Calculated properties

monoclinic Ta3RhB4 (C2/m) was studied in PBE, where its volume equals 11.0 Å³/atom.

Within r2SCAN+rVV10, yellow-phase rubidium tin iodide (Pnma) is found to have a formation enthalpy of -1.01 eV atom⁻¹.